Computed values

1. underdense amorphous InGaZnO4 of density 5.53 g/cm³, Zn atom (bonded to 5 O; 2.22 Å from the defect) at an O vacancy holding one H (charge +1; as H on metal; the missing O was bonded to 3 Ga and 1 Zn; nearest metals Ga at 2.1 Å, Zn at 2.2 Å, Ga at 2.4 Å, Ga at 2.5 Å and Ga at 3.1 Å): LAK on r²SCAN geometries (remark: such values missed their lab check; a learned potential made the glass; the structure isn't a minimum in HSE06) zinc-67 quadrupolar coupling C_Q 24.7 MHz
2. amorphous In-Ga-Zn oxide (In:Ga:Zn = 1:3:6), Zn atom (bonded to 4 O; 3.64 Å from the defect) at interstitial H (charge -1; as a hydroxyl; nearest metals Ga at 2.3 Å, Zn at 2.4 Å, Zn at 2.7 Å, Zn at 2.8 Å and In at 3.0 Å): LAK on r²SCAN geometries (remark: such values missed their lab check; a learned potential made the glass; metals trap two of the electrons, and in HSE06 such forms are almost never as stable as charge +1) zinc-67 quadrupolar coupling C_Q 21.3 MHz